Simulation summary

[r2SCAN+rVV10 shifted to the HSE06 gap] monoclinic ZnPb2O2I2 (space group C2/m): refractive index approximately perpendicular to (001) at a wavelength of 589 nm = 2.49, real part of the refractive index for E ∥ b at 589 nm = 2.59, refractive index for 589 nm light polarised at an angle of 8° to the a-axis = 2.78
[r2SCAN+U+rVV10 shifted to the HSE06 gap] tetragonal Pa6FeCl15 (space group I4/mmm): no(589 nm) = 2.06, refractive index n in the crystallographic c direction at λ = 589 nm = 2.46
[r2SCAN+U+rVV10 shifted to the HSE06 gap] triclinic TiPb2CsCl8 (space group P-1): principal refractive index at 589 nm approximately along b* = 1.92, refractive index for 589 nm light polarised at an angle of 33° to the a-axis = 1.98, principal refractive index at 589 nm (axis inclined 32° to c) = 1.99
[r2SCAN+rVV10 shifted to the HSE06 gap] orthorhombic C3H6O2 (space group Pnma): index of refraction for a-polarized light (589 nm) = 1.65, real part of the refractive index for E ∥ b at 589 nm = 1.49, refractive index n in the crystallographic c direction at λ = 589 nm = 1.58
[r2SCAN shifted to the HSE06 gap] monoclinic VYSr2O6 (space group C2/m): real part of the refractive index for E ∥ b at 589 nm = 2.34, principal refractive index at 589 nm (axis inclined 17° to c) = 2.34, refractive index for 589 nm light polarised at an angle of 53° to the a-axis = 2.36
[r2SCAN shifted to the HSE06 gap + SOC] trigonal Bi2Ba3 (space group P-3m1): no(589 nm) = 3.43, refractive index n in the crystallographic c direction at λ = 589 nm = 3.34
[r2SCAN shifted to the HSE06 gap] trigonal GaZnAgF6 (space group P-31c): no(589 nm) = 1.51, refractive index n in the crystallographic c direction at λ = 589 nm = 1.50
[r2SCAN+rVV10 shifted to the HSE06 gap] tetragonal C14H4N2O8Zn2 (space group P4_2/mnm): no(589 nm) = 1.52, refractive index n in the crystallographic c direction at λ = 589 nm = 1.77
[r2SCAN+rVV10 shifted to the HSE06 gap] monoclinic C8H12N2O8Zn (space group P2_1/c): refractive index approximately perpendicular to (001) at a wavelength of 589 nm = 1.56, real part of the refractive index for E ∥ b at 589 nm = 1.86, refractive index for 589 nm light polarised at an angle of 9° to the a-axis = 1.89
[r2SCAN+U shifted to the HSE06 gap] monoclinic Li6NiCoC2O14P2 (space group Pm): real part of the refractive index for E ∥ b at 589 nm = 1.60, refractive index for 589 nm light polarised at an angle of 25° to the a-axis = 1.66, principal refractive index at 589 nm (axis inclined 19° to c) = 1.70
[r2SCAN shifted to the HSE06 gap] triclinic Ca10CO27P6 (space group P1): n(589 nm) at 20° from the b axis = 1.66, refractive index for 589 nm light polarised at an angle of 32° to the a-axis = 1.68, principal refractive index at 589 nm (axis inclined 56° to c) = 1.68
[r2SCAN+rVV10 shifted to the HSE06 gap] C8H8FNO (space group Cc): refractive index for 589 nm light polarised at an angle of 15° to the a-axis = 1.69, real part of the refractive index for E ∥ b at 589 nm = 1.78, principal refractive index at 589 nm (axis inclined 11° to c) = 1.82
[r2SCAN shifted to the HSE06 gap] monoclinic NH5GaBP2O9 (space group P2_1/c): real part of the refractive index for E ∥ b at 589 nm = 1.58, refractive index for 589 nm light polarised at an angle of 27° to the a-axis = 1.58, principal refractive index at 589 nm (axis inclined 13° to c) = 1.59
[r2SCAN shifted to the HSE06 gap] tetragonal Cu2Ca3O4Cl2 (space group I4/mmm): no(589 nm) = 2.42, refractive index n in the crystallographic c direction at λ = 589 nm = 1.89
[r2SCAN shifted to the HSE06 gap + SOC] monoclinic USr2BaO6 (space group Pc): principal refractive index at 589 nm (axis inclined 50° to c) = 1.93, real part of the refractive index for E ∥ b at 589 nm = 1.94, refractive index for 589 nm light polarised at an angle of 14° to the a-axis = 1.96
[r2SCAN shifted to the HSE06 gap + SOC] rhombohedral Ti2Pb2BaO7 (space group R32): no(589 nm) = 2.09, refractive index n in the crystallographic c direction at λ = 589 nm = 1.96
[r2SCAN+rVV10 shifted to the HSE06 gap] rhombohedral YTb3S6 (space group R-3): no(589 nm) = 2.46, refractive index n in the crystallographic c direction at λ = 589 nm = 2.43
[r2SCAN+rVV10 shifted to the HSE06 gap] monoclinic C9H11ClN6O2 (space group P2_1): refractive index for 589 nm light polarised at an angle of 38° to the a-axis = 1.61, principal refractive index at 589 nm (axis inclined 16° to c) = 1.93, real part of the refractive index for E ∥ b at 589 nm = 1.93
[r2SCAN shifted to the HSE06 gap + SOC] orthorhombic SnBi2S4 (space group Pnma): index of refraction for a-polarized light (589 nm) = 4.23, real part of the refractive index for E ∥ b at 589 nm = 4.72, refractive index n in the crystallographic c direction at λ = 589 nm = 4.67
[r2SCAN shifted to the HSE06 gap] KVF6 (space group R-3): no(589 nm) = 1.70, refractive index n in the crystallographic c direction at λ = 589 nm = 1.71
[r2SCAN shifted to the HSE06 gap] Nb3O7Cl (space group Pnma): index of refraction for a-polarized light (589 nm) = 2.24, real part of the refractive index for E ∥ b at 589 nm = 2.38, refractive index n in the crystallographic c direction at λ = 589 nm = 2.25
[r2SCAN shifted to the HSE06 gap] monoclinic Ti2La2O5Se2 (space group C2/m): index of refraction at 589 nm approximately perpendicular to the bc-plane = 2.55, real part of the refractive index for E ∥ b at 589 nm = 2.65, principal refractive index at 589 nm (axis inclined 10° to c) = 2.86
[r2SCAN shifted to the HSE06 gap + SOC] tetragonal bismuth oxysulphide (space group I4/mmm): no(589 nm) = 4.30, refractive index n in the crystallographic c direction at λ = 589 nm = 3.45
[r2SCAN shifted to the HSE06 gap] monoclinic Na2CuCO7S (space group P2_1/m): real part of the refractive index for E ∥ b at 589 nm = 1.48, index of refraction at 589 nm approximately perpendicular to the bc-plane = 1.57, principal refractive index at 589 nm (axis inclined 6° to c) = 1.68
[r2SCAN shifted to the HSE06 gap] MnGa2Se2S2 (space group P1): principal refractive index at 589 nm (axis inclined 31° to c) = 2.52, n(589 nm) at 39° from the b axis = 2.55, n(589 nm) at 51° from the b axis = 2.56
[r2SCAN+U shifted to the HSE06 gap] monoclinic NiCuO2 (space group C2/m): refractive index for 589 nm light polarised at an angle of 12° to the a-axis = 2.13, real part of the refractive index for E ∥ b at 589 nm = 2.61, principal refractive index at 589 nm (axis inclined 15° to c) = 2.62
[r2SCAN+U shifted to the HSE06 gap] trigonal InFeAg2O4 (space group P-3m1): no(589 nm) = 2.52, refractive index n in the crystallographic c direction at λ = 589 nm = 2.36
[r2SCAN+U shifted to the HSE06 gap] monoclinic V2Nb2MgO8 (space group C2): real part of the refractive index for E ∥ b at 589 nm = 2.15, refractive index approximately perpendicular to (001) at a wavelength of 589 nm = 2.66, refractive index for 589 nm light polarised at an angle of 6° to the a-axis = 3.03
[r2SCAN shifted to the HSE06 gap] MgHgSi2As4 (space group I-4): no(589 nm) = 4.07, refractive index n in the crystallographic c direction at λ = 589 nm = 4.00
[r2SCAN shifted to the HSE06 gap] monoclinic GaMnCuSe3 (space group Cm): real part of the refractive index for E ∥ b at 589 nm = 2.72, index of refraction at 589 nm approximately perpendicular to the bc-plane = 3.11, principal refractive index at 589 nm (axis inclined 6° to c) = 3.21
[r2SCAN shifted to the HSE06 gap] RbGaSnF6 (space group P3): no(589 nm) = 1.62, refractive index n in the crystallographic c direction at λ = 589 nm = 1.57
[r2SCAN+rVV10 shifted to the HSE06 gap] triclinic Tc3Se4Cl (space group P-1): principal refractive index at 589 nm (axis inclined 12° to c) = 3.84, n(589 nm) at 24° from the b axis = 4.22, index of refraction at 589 nm approximately perpendicular to the bc-plane = 4.39